First-principles data

Compound & Symmetry & Functional & Modulus of elasticity in shear [GPa] & Modulus of elasticity [GPa] & observed \\
\hline
CuIn3Se5 & P1 & r2SCAN & 18 & 46 & - \\
CaMgF4 & C2/c & r2SCAN & 43 & 111 & - \\
CaLaMnNbO6 & Pc, #7 & r2SCAN+U & 65 & 171 & - \\
alpha-tungsten monoboride & I4_1/amd, #141 & r2SCAN & 221 & 551 & WB (β, orthorhombic Bf CrB-type, Cmcm): Young's modulus = 608 GPa \\
CsHg3Bi & I4mm & r2SCAN+rVV10 & 8 & 23 & - \\
sigma-Ta2Al & P4_2/mnm, #136 & r2SCAN & 107 & 270 & - \\
BaCuO2 (barium cuprate) & P4/mmm, #123 & r2SCAN & 63 & 160 & - \\
Dy5Hg2Bi & I4/mcm, #140 & r2SCAN & 33 & 85 & - \\